KNaPd2S4 [C2/m] by r2SCAN+rVV10 -> calculated least direct gap 1.44 eV
AgCdMo2F16 [P-1] by r2SCAN+U -> formation energy -2.31 eV/atom